{"formula": "interstitial carbon at the asymmetric Σ27 grain boundary (1 -4 1)/(-11 -4 5) in body-centred cubic molybdenum (35.4° misorientation)", "case": "67 sites prescreened with a machine-learned potential, this one at rank 50 from the most stable, 0.79 solute atoms per square nanometre", "xc": "PBEsol + Landauer transport", "remark": "the same calculation in r2SCAN missed its lab check on pure metals' clean boundaries", "specific resistance added to the clean boundary's [fΩ m²]": 0.051, "specific resistance [fΩ m²]": 0.959, "mean electron reflection probability (incident from the (1 -4 1) grain) [%]": 55.0, "mean electron reflection probability (incident from the (-11 -4 5) grain) [%]": 54.4, "Landauer conductance per area [×10¹⁵ S/m²]": 0.5704}